Simulation summary

Task: estimate the PBEsol+DMFT result for CrB-type MnB.
Answer: largest long-lived d-shell local moment in the paramagnetic state 1.271 Bohr magnetons and highest instantaneous on-site magnetic moment of the d electrons 2.249 Bohr magnetons

Q: What does HSE06 give for La2CrIr3P4 (P-4m2, tetragonal) (remark: not the ground state)?
A: The mean density of states in a window of roughly ±0.4 eV centred on E_F is 0.257 states/eV per atom, the DOS spin polarization near E_F is -1.71 % and the largest atomic spin magnetic moment is 3.308 Bohr magnetons.

Task: estimate the SevenNet-0 (machine-learned potential) result for a neutral Xe interstitial in K2CdPbO4 (P2/m) (32-atom cell, from the pure elements).
Answer: formation energy 6.0 eV

Q: What does DD-RSH-CAM give for ZrSn3S7Se (P3m1, trigonal)?
A: The calculated largest eigenvalue gap in the neighborhood of the Fermi level is 1.597 eV and the calculated energy gap between occupied and unoccupied states is 1.597 eV.

Task: estimate the r2SCAN result for a Zn(In) center in Au5InGe (P4/mmm, tetragonal) (substituted fraction x = 1/4).
Answer: mean density of states in a window of roughly ±0.4 eV centred on E_F 0.306 states/eV per atom

Task: estimate the r2SCAN result for a Si(In) center in InAlBP3 (Pmn2_1, orthorhombic) (substituted fraction x = 1/4).
Answer: lattice constant a 3.692 Å, cell parameter along the b axis 11.52 Å, length of lattice vector c 5.099 Å, average bond length at the dopant site (4 nearest neighbors) 2.292 Å and lattice volume change on a per-atom basis -3.461 %

Task: estimate the RS-DDH result for a Na(Rb) center in RbTlIn2Cl4 (P2/m, monoclinic) (substituted fraction x = 1/4).
Answer: calculated largest eigenvalue gap in the neighborhood of the Fermi level 3.667 eV and calculated energy gap between occupied and unoccupied states 3.667 eV

Q: What does HSE12s+SOC give for the (11-20) surface of Bi2AsS (R-3m, rhombohedral) (thickness t = 6.0 Å) (remark: doubtful)?
A: The mean density of states in a window of roughly ±0.2 eV centred on E_F is 0.346 states/eV per atom.

Task: estimate the N12 result for an In(Ca) center in pyrochlore Ca2Nb2O7 (substituted fraction x = 1/8).
Answer: calculated largest eigenvalue gap in the neighborhood of the Fermi level 2.100 eV and calculated energy gap between occupied and unoccupied states 0.000 eV
When undoped Ca2Nb2O7 (phase not stated) is measured, the band gap is 4.3 eV (powder).

Q: What does r2SCAN+rVV10 give for WPt9In2 (P4/mmm, tetragonal)?
A: The mean density of states in a window of roughly ±0.4 eV centred on E_F is 0.483 states/eV per atom.

Task: estimate the LC-ωPBE result for Co substituting for Au in CaYAuSeTe2 (Cmcm) (1 in 6).
Answer: calculated largest eigenvalue gap in the neighborhood of the Fermi level 5.677 eV, calculated energy gap between occupied and unoccupied states 5.677 eV, net spin magnetic moment per cell 2 Bohr magnetons and largest atomic spin magnetic moment 1.854 Bohr magnetons

Q: What does DD-PBE0 give for PbCdSeTe (R3m, rhombohedral)?
A: The calculated largest eigenvalue gap in the neighborhood of the Fermi level is 1.788 eV and the calculated energy gap between occupied and unoccupied states is 1.788 eV.

Q: What does OFR2 give for SrIr2Si2 (P4/nmm, tetragonal) (remark: doubtful: it includes the strain energy of another functional's geometry)?
A: The formation energy per atom is -0.8 eV/atom.

Task: estimate the PBEsol result for the (001) surface of Au3InSb2 (I4/mmm, tetragonal) (thickness t = 8.6 Å).
Answer: mean density of states in a window of roughly ±0.2 eV centred on E_F 0.380 states/eV per atom

Task: estimate the r2SCAN result for a neutral Ge vacancy in CaAu2GaGe (P4/nmm) (30-atom cell).
Answer: average outward movement of the atoms coordinating the defect site -0.098 Å and largest host-atom relaxation distance 0.145 Å

Q: What does r2SCAN+D3(BJ) give for a neutral Sr-on-Zn antisite in SrIrZnO5 (C2/c) (32-atom cell, from the pure elements) (remark: doubtful: it includes the strain energy of another functional's geometry)?
A: The formation energy is -1.4 eV.